crystal	case	method	remark	result
Si(111), with one OH on each top Si atom	etch step (*Si)3Si(OH) + HF(g) → (*Si)3SiF + H2O(g) (HF replacing OH), 1.15 nm² cell	rev-vdW-DF2//r2SCAN+rVV10	not checked against measurements	adsorption energy before reaction (negative if bound) -0.76 eV; reaction energy (from the separated reactants to the separated products) -0.30 eV; reaction energy (from the separated reactants to the adsorbed products, before desorption) -0.56 eV; desorption energy of the gaseous product 0.26 eV
amorphous SiO2 with 4.1 OH per nm²	etch step (*O)2SiF2 + NH3(g) → (*O)SiF2(NH2) + *OH (NH3 breaking the Si-O back bond; once the site has reacted with 1 HF), at the Si that starts bonded to F at 1.57, F at 1.58, O at 1.59 and O at 1.61 Å, whose 1.59 Å bond breaks, 1.45 nm² cell	HSE06-D3(BJ)//r2SCAN+rVV10 with a CCSD(T) cluster correction	not checked against measurements; one patch of a glass that a learned potential made; one site of one small amorphous model; the surface is metastable, as it has a lower form	adsorption energy before reaction (negative if bound) -0.78 eV